DFT results

PBE0-D3(BJ)//ωB97X-D3(BJ) gives the electron-induced dipolar dissociation of gaseous SiHCl into H⁻ and SiCl⁺ (remark: not checked against measurements) a thermodynamic threshold (T = 0 K) of 9.81 eV.

DD-r²SCAN gives a pair made of an Al substitutional and a N substitutional (Al_Si–N_Si) in diamond cubic Si (minimum-energy configuration at every charge state) a V_rel (q = -1, EF = VBM) of -14.0 Å³, a relaxation volume ΔV_rel of the -1 charge state, Fermi energy at the conduction band edge of -11.3 Å³, a biaxial strain coefficient of the defect formation energy ((001) plane, tensile positive), lowest value over all orientations, charge state -1, Fermi energy at the valence-band edge of 92 meV/%, a biaxial strain coefficient of the defect formation energy ((001) plane, tensile positive), highest value over all orientations, charge state -1, Fermi energy at the valence-band edge of 145 meV/%, a strain derivative of the defect formation energy for uniaxial stress along [110] (tensile strain positive), charge state -1, EF at the VBM, minimum over defect orientations of -14 meV/% and a formation energy change per unit tensile strain under [110] uniaxial stress, highest value over orientations, q = -1, EF at the valence band maximum of 116 meV/%.